Calculated properties

## a-InGaZnO (In:Ga:Zn = 1:3:2), Ga atom (bonded to 4 O; 2.43 Å from the defect) at interstitial H (charge -1; as H on metal; nearest metals Zn at 1.6 Å, In at 2.1 Å, Ga at 2.4 Å, Ga at 3.1 Å and Ga at 3.2 Å)
r²SCAN results
remark: such values missed their lab check; a learned potential made the glass; usually not the lowest form at this charge; includes a lasting rearrangement of the glass
⁷¹Ga quadrupolar coupling constant C_Q: -11.3 MHz
electric-field-gradient (EFG) asymmetry η: 0.18

## amorphous InGaZnO4 with a low mass density of 5.53 g cm⁻³, Ga atom (bonded to 4 O; 3.48 Å from the defect) at interstitial H (charge -1; as a hydroxyl; nearest metals Zn at 2.3 Å, In at 2.5 Å, In at 2.6 Å, In at 3.0 Å and Ga at 3.5 Å)
LAK on r²SCAN geometries results
remark: such values missed their lab check; a learned potential made the glass; metals trap two of the electrons, and in HSE06 such forms are almost never as stable as charge +1; includes a lasting rearrangement of the glass
⁷¹Ga quadrupolar coupling constant C_Q: -23.2 MHz